Simulation summary

## Si(100)-(2×1):F with one F per dimer Si atom, recoil ejection of SiF from the surface, kick 50° from the outward normal at a random open azimuth to the whole SiF group, which has 3 Si-Si bonds to the surface and whose Si lies 1.51 Å below the highest atom, 1.18 nm² cell at 0 K
HSE06 on r²SCAN geometries results
remark: the same calculation in r2SCAN missed its lab check on differences between elements' cohesive energies
unrelaxed removal energy of neutral SiF (all atoms fixed): 6.29 eV

## bilayer of SnSSe (S-Sn-Se from the bottom) on GaSe with its upper layer shifted 7/12 of the cell's long diagonal from AbbA AbC stacking, sites lettered bottom to top, anions in capitals, strained to a common lattice, AbbA BcA at 1/3
r²SCAN+rVV10 results
remark: not checked against measurements
E − E(AbbA BcA): 14.82 meV per unit cell
interlayer distance between facing atomic planes: 3.244 Å
electrostatic potential jump from the vacuum below to the vacuum above: 259.2 mV

## HfSiO4 (I41/amd), interstitial hydrogen atom neighboring substitutional yttrium on the hafnium site, charge +1, spin 1/2, about C1 symmetry, nucleus: O with 1 Si at 1.60 Å, 1 Hf at 2.17 Å and 1 Y at 2.33 Å, 2.55 Å from the atom with the most spin
DFT-HSE06 results
smallest-magnitude principal value of the ¹⁷O hyperfine tensor: 5.24 MHz
oxygen-17 hyperfine interaction tensor eigenvalue with the middle absolute value: 5.44 MHz
largest-magnitude principal value of the ¹⁷O hyperfine tensor: -19.1 MHz
core spin-polarisation contribution to A_iso(¹⁷O): 6.63 MHz

## gas-phase reaction Cu(C5Me5)2 → Cu(C5Me5) + C5Me5
a collision-limit estimate on PBE0-D3(BJ) results
remark: not checked against measurements; the functionals disagree widely
log10 k_∞ (s⁻¹), upper bound, 200 °C: -5.7
log10 k_∞ (s⁻¹), upper bound, 300 °C: -1.4
log10 k_∞ (s⁻¹), upper bound, 400 °C: 1.7